Computed values

At the PBE level, Li2Sb2Se3S (space group Pm, No. 6) shows a mean shortest distance from S to any other atom of 2.533 Å and a mean shortest distance from Se to any other atom of 2.583 Å.
According to PBE, BaS2 (barium disulfide) (space group C2/c, No. 15) has a mean shortest distance from S to any other atom of 2.122 Å.
According to PBE, BaSeS (space group Cc) has a mean shortest distance from S to any other atom of 2.292 Å and a mean shortest distance from Se to any other atom of 2.292 Å.
At the PBEsol level, Cs4Hg2Te3S (space group Pm) shows a mean shortest distance from S to any other atom of 2.335 Å and a mean shortest distance from Te to any other atom of 2.603 Å.
At the LDA level, Ba4Se3S5 (space group P1, No. 1) shows a mean shortest distance from S to any other atom of 2.215 Å.